Calculated properties

Task: estimate the HISS result for a near-interfacial V_Si center in an Al2O3-on-Si(001) stack (in Si, d = 8.6 Å from interface 1 (top Si(001) face/Al2O3), site CN = 4 (Si)) (remark: one site in one model; a nearby site is lower; a lower state of another sort isn't counted; the defect moves or rebonds away from this site; the same calculation in HSE06 missed its lab check).
Answer: defect level (0/-1) above EV of silicon 0.83 eV

Q: What does hybrid DFT (HSE06) give for V_N + H near the Si3N4/Si(001) interface (d_int = 0.3 Å (in a-Si3N4, from interface #1)) (remark: one site in one model; the passivant doesn't stay bonded at the defect; the defect moves or rebonds away from this site; includes a wider rearrangement of the stack; its depth differs with its charge; this method missed its lab check)?
A: The defect level (+2/0) above EV of silicon is 0.87 eV.

Q: What does HISS give for interstitial H near the interfaces of the Si(110)/SiO2/HfO2 stack (0.6 Å into the Si from interface 1, the upper (110) face of Si against SiO2, bonded to 1 Si at charge +1, bonded to 1 Si at charge -1) (remark: one site in one model; one charge is only metastable; the same calculation in HSE06 missed its lab check)?
A: The defect level (+1/0) above EV of silicon is 1.59 eV.

Task: estimate the DFT (r2SCAN) result for a regular Si-Si bond with added H and OH near the interface of SiO2 on Si(001) (model 3) (1.6 Å into the Si from interface 1) (remark: one site in one model; one charge is only metastable; a lower structure may be missing; its depth differs with its charge; the same calculation in HSE06 missed its lab check).
Answer: defect level (+2/0) above EV of silicon -0.23 eV

Task: estimate the HISS result for a near-interface P–H complex (P on the Si site) in Si2N2O/Si(001) (distance from interface 1 into the Si: 3.5 Å) (remark: one site in one model; one charge is only metastable; includes a wider rearrangement of the stack; an unsure charge correction; the same calculation in HSE06 missed its lab check).
Answer: defect level (+1/0) above EV of silicon 1.64 eV

Task: estimate the DFT (r2SCAN) result for interstitial H near the interfaces of the Si(001)/SiO2/ZrO2 stack (located 2.0 Å into the amorphous ZrO2 film from interface 3, the second SiO2/ZrO2 interface, attached to 1 O at charge +1 and to 2 Zr at charge -1) (remark: one site in one model; not converged with the cell's size; its depth differs with its charge; the same calculation in HSE06 missed its lab check).
Answer: defect level (+1/-1) above EV of silicon 0.14 eV

Q: What does DFT (r2SCAN) give for missing O atom near the interface of a Si4O5N2 film on Si(001) (distance to interface 2 = 4.8 Å, in a-Si4O5N2, Si coordination number 2) (remark: one site in one model; one charge is only metastable; the carrier is trapped on other atoms nearby; its rebonding leaves an atom further out short of a bond; not converged with the cell's size; the same calculation in HSE06 missed its lab check)?
A: The defect level (+2/+1) above EV of silicon is -0.06 eV.

Task: estimate the TASK result for an O vacancy near the interface of Hf0.5Zr0.5O2/SiO2 on Si(001) (in the a-Hf0.5Zr0.5O2 film, 1.7 Å past its first interface with SiO2 (interface 2 of the stack), site's bonded neighbours: 3 Hf) (remark: one site in one model; a metastable level in HSE06; the same calculation in HSE06 missed its lab check).
Answer: defect level (+1/0) above EV of silicon 0.41 eV

Task: estimate the DFT (r2SCAN) result for interstitial hydrogen near the HfO2/Si(001) heterointerface (0.1 Å into the amorphous HfO2 from interface 2, the lower (001) face of Si against HfO2, bonded to 2 Si at charge +1, bonded to 1 Si at charge -1) (remark: one site in one model; the same calculation in HSE06 missed its lab check).
Answer: defect level (+1/-1) above EV of silicon 0.17 eV